{"compound": "gas-phase ion-pair formation e⁻ + tmeda → CH3NCH2CH2N(CH3)2⁺ (rearranged) + CH3⁻ + e⁻", "system": "parent molecule: tetramethylethylenediamine", "method": "CCSD(T)//ωB97X-D3(BJ)", "remark": "not checked against measurements", "thermochemical onset at 0 K [eV]": 8.00}